compound, space group, functional, average volume per atom [Å3/atom]
Ni4La2Ge3P, "P4mm, tetragonal", r²SCAN, 16.9